First-principles data

PBEsol on r2SCAN+rVV10 geometries gives an isolated slab with 6 metal-atom layers built from bulk ferroelectric Pca21 ZrO2 in the (111) orientation (polarization along c, 1 OH⁻ added on the face P points toward and 1 H⁺ on the face it points away from, 2 La replacing Zr with 1 O vacancy per 46 Å² cell, dopants in the first cation layer of the face P points toward) (remark: the same calculation in r2SCAN+rVV10 missed its lab check; the doped film is only metastable with the dopants in the middle) a segregation energy relative to the film center (negative if favorable) of -1.304 eV per La.